Simulation summary

Ni (nickel) (space group #225), under uniaxial tension along [111], all other stress components relaxed by DFT (PBEsol) (remark: past the first instability in PBEsol) => distance between the Ni-Ni neighbours that the load stretches most (at 15% tensile strain) 2.685 Å, distance between the Ni-Ni neighbours that the load stretches most (at 17.5% tensile strain) 2.726 Å, distance between the Ni-Ni neighbours that the load stretches most (at 20% tensile strain) 2.768 Å, distance between the Ni-Ni neighbours that the load stretches most (at 22.5% tensile strain) 2.810 Å, distance between the Ni-Ni neighbours that the load stretches most (at 25% tensile strain) 2.853 Å, distance between the Ni-Ni neighbours that the load stretches most (at 27.5% tensile strain) 2.895 Å